SrNb2O6 (space group C2/m), at 600 K / r2SCAN / frequency ω at which the normalized cumulative κL reaches 50%: 69 1/cm / frequency ω at which the normalized cumulative κL reaches 90%: 502 1/cm
Co2(AsO4)Cl (space group P2_1/m), at 600 K / r2SCAN+U / frequency ω at which the normalized cumulative κL reaches 50%: 55 1/cm / frequency ω at which the normalized cumulative κL reaches 90%: 163 1/cm
LaAl(BO3)2 (space group R-3), at 300 K / r2SCAN / frequency ω at which the normalized cumulative κL reaches 50%: 71 1/cm / frequency ω at which the normalized cumulative κL reaches 90%: 325 1/cm
ordered Ga0.25Al1.75O3 (space group R-3), at 300 K / r2SCAN / frequency ω at which the normalized cumulative κL reaches 50%: 99 1/cm / frequency ω at which the normalized cumulative κL reaches 90%: 300 1/cm
Ca2GaSbO6 (space group P21/c), at 600 K / r2SCAN / frequency ω at which the normalized cumulative κL reaches 50%: 87 1/cm / frequency ω at which the normalized cumulative κL reaches 90%: 312 1/cm
Gd2TiO5 (space group Pnma), at 300 K / r2SCAN / frequency ω at which the normalized cumulative κL reaches 50%: 48 1/cm / frequency ω at which the normalized cumulative κL reaches 90%: 142 1/cm
SnSe2 (tin diselenide) (space group R-3m), at 600 K / r2SCAN+rVV10 / frequency ω at which the normalized cumulative κL reaches 50%: 53 1/cm / frequency ω at which the normalized cumulative κL reaches 90%: 119 1/cm
Mg2HfZrN4 (space group P2/m), at 300 K / r2SCAN / frequency ω at which the normalized cumulative κL reaches 50%: 82 1/cm / frequency ω at which the normalized cumulative κL reaches 90%: 281 1/cm
CuZn2F8 (space group C2/m), at 300 K / r2SCAN / frequency ω at which the normalized cumulative κL reaches 50%: 54 1/cm / frequency ω at which the normalized cumulative κL reaches 90%: 255 1/cm
ordered ZnSn0.5Ge0.5N2 (space group I-4), at 300 K / r2SCAN / frequency ω at which the normalized cumulative κL reaches 50%: 70 1/cm / frequency ω at which the normalized cumulative κL reaches 90%: 132 1/cm
ordered In0.5Al0.5As (space group R3m), at 600 K / r2SCAN+rVV10 / frequency ω at which the normalized cumulative κL reaches 50%: 51 1/cm / frequency ω at which the normalized cumulative κL reaches 90%: 117 1/cm
La2HfO5 (space group Cmcm), at 300 K / r2SCAN / frequency ω at which the normalized cumulative κL reaches 50%: 54 1/cm / frequency ω at which the normalized cumulative κL reaches 90%: 175 1/cm
Sc3BO6 (space group Cmc2_1), at 300 K / r2SCAN / frequency ω at which the normalized cumulative κL reaches 50%: 89 1/cm / frequency ω at which the normalized cumulative κL reaches 90%: 281 1/cm
MgB2O4 (magnesium metaborate) (space group Pbcn), at 300 K / r2SCAN / frequency ω at which the normalized cumulative κL reaches 50%: 141 1/cm / frequency ω at which the normalized cumulative κL reaches 90%: 631 1/cm
MnSnSe4 (space group P2/m), at 600 K / r2SCAN+rVV10 / frequency ω at which the normalized cumulative κL reaches 50%: 48 1/cm / frequency ω at which the normalized cumulative κL reaches 90%: 96 1/cm
RbPrTe4 (space group P4/nbm), at 300 K / r2SCAN+rVV10 / frequency ω at which the normalized cumulative κL reaches 50%: 32 1/cm / frequency ω at which the normalized cumulative κL reaches 90%: 71 1/cm
ordered CuIn0.5Ga0.5TeSe (space group C2), at 300 K / r2SCAN+rVV10 / frequency ω at which the normalized cumulative κL reaches 50%: 31 1/cm / frequency ω at which the normalized cumulative κL reaches 90%: 68 1/cm
NaBe4SbO7 (space group P63mc), at 600 K / r2SCAN / frequency ω at which the normalized cumulative κL reaches 50%: 95 1/cm / frequency ω at which the normalized cumulative κL reaches 90%: 499 1/cm
ScOCl (space group Pmmn), at 600 K / r2SCAN+rVV10 / frequency ω at which the normalized cumulative κL reaches 50%: 128 1/cm / frequency ω at which the normalized cumulative κL reaches 90%: 435 1/cm
NiSnF4 (space group P-1), at 300 K / r2SCAN+U / frequency ω at which the normalized cumulative κL reaches 50%: 52 1/cm / frequency ω at which the normalized cumulative κL reaches 90%: 294 1/cm
β-cadmium uranate, at 600 K / r2SCAN / frequency ω at which the normalized cumulative κL reaches 50%: 62 1/cm / frequency ω at which the normalized cumulative κL reaches 90%: 362 1/cm
triclinic CaGe2O5, at 300 K / r2SCAN / frequency ω at which the normalized cumulative κL reaches 50%: 79 1/cm / frequency ω at which the normalized cumulative κL reaches 90%: 233 1/cm
BaCo4Sb2O12 (space group I4/m), at 600 K / r2SCAN+U / frequency ω at which the normalized cumulative κL reaches 50%: 76 1/cm / frequency ω at which the normalized cumulative κL reaches 90%: 281 1/cm
Li10Zn4O9 (space group P4_2/nmc), at 300 K / r2SCAN / frequency ω at which the normalized cumulative κL reaches 50%: 67 1/cm / frequency ω at which the normalized cumulative κL reaches 90%: 174 1/cm